DFT results

Zr-site Hf (8-fold site) in Zr$_{5}$CuSb$_{3}$ (zirconium copper antimonide) (space group P6$_{3}$/mcm, hexagonal) (1 of 20 replaced) was studied in r²SCAN+SOC, where its near-Fermi-level density of states (DOS, window half-width ≈ 0.4 eV) equals 0.547 states/eV per atom. Within HSE12s+SOC, the (100) surface of In4GaP4Sb (space group Imm2) (6.3 Å film) is found to have a calculated band gap E$_{g}$ of 0.31 eV. AsBiRb$_{6}$ (space group P$\bar{6}$m2, hexagonal) was studied in DFT-PBEsol, where its mean atomic volume equals 46.1 Å³/atom. Within DFT-PBEsol, CaV$_{2}$O$_{6}$ (calcium vanadium oxide) (space group C2/c, monoclinic) is found to have a Voigt–Reuss–Hill shear modulus of 17.74 GPa, an isotropic Young's modulus in the Voigt–Reuss–Hill (VRH) scheme of 46.00 GPa, a polycrystalline Poisson's ratio ν (Hill average) of 0.296, a polycrystalline P-wave velocity of 4.723 km/s and a v$_{t}$ (polycrystal) of 2.542 km/s. Y substituting for Bi in rhombohedral BiAlO3 (space group R3c) (12.5% Y) was studied in DFT-HSE06, where its calculated largest eigenvalue gap in the neighborhood of the Fermi level equals 4.374 eV and its calculated electronic gap between occupied and empty levels equals 4.374 eV. Within WC, LiBa4Bi3O12 (space group Im-3m) (remark: doubtful: it includes the strain energy of another functional's geometry) is found to have a heat of formation of -1.86 eV atom⁻¹. Ni-site Sb in ClHNiO (space group Cm, monoclinic) (1 of 9 replaced) was studied in DFT-HSE06, where its calculated largest eigenvalue gap in the neighborhood of the Fermi level equals 2.956 eV, its calculated electronic gap between occupied and empty levels equals 0.663 eV, its total spin moment per cell equals 15 Bohr magnetons and its highest spin moment of any atom equals 1.719 Bohr magnetons. Within PBEsol+U+D3(BJ), a neutral vacancy on the Se sublattice in NpOSe (space group P4/nmm, tetragonal) (24-atom simulation cell) (remark: doubtful) is found to have a near-Fermi-level density of states (DOS, window half-width ≈ 0.4 eV) of 0.293 states/eV per atom and a spin polarisation of the electronic states near the Fermi level of 92.77 %. intermetallic Ni$_{4}$InSn$_{6}$ (space group I$\bar{4}$2m, tetragonal) was studied in DFT-PBEsol, where its near-Fermi-level density of states (DOS, window half-width ≈ 0.4 eV) equals 0.524 states/eV per atom, its Voigt–Reuss–Hill shear modulus equals 30.18 GPa, its isotropic Young's modulus in the Voigt–Reuss–Hill (VRH) scheme equals 81.81 GPa, its C$_{11}$ equals 140.1 GPa, its C$_{12}$ equals 63.81 GPa and its C$_{13}$ equals 73.66 GPa. A slab model of the (10$\bar{1}$0) surface of intermetallic Y$_{3}$Rh$_{2}$Au$_{3}$ (about 12 Å thick, orientation given in the ordered crystal's axes, with cobalt in place of the outermost rhodium) was studied in DFT-PBEsol, where its work function Φ equals 3.47 eV. Within vdW-DF3-opt1, intermetallic Cr$_{2}$Mn (11$\bar{2}$0) (space group P$\bar{3}$m1, trigonal) (film thickness 9.8 Å) is found to have a work function Φ of 5.12 eV. Within DFT-PBEsol, AlC$_{2}$SbZr$_{4}$ (11$\bar{2}$0) (space group P$\bar{6}$m2, hexagonal) (film thickness 6.7 Å) is found to have a work function Φ of 3.40 eV.